DFT results

tetragonal BaSr3Zn2 (1 1 0) (space group P4mm), 11.1 Å thick; vdW-DF; calculated band gap: 0.00 eV
tetragonal Ti2CuH2 (1 0 0) (space group I4/mmm), 6.2 Å thick; DFT-HSE06; calculated band gap: 0.00 eV
Cu2InSn (space group Pmmn); SOGGA; calculated band gap: 0.00 eV
orthorhombic Nb5Ru6Pt (space group Immm); HISS; calculated band gap: 0.00 eV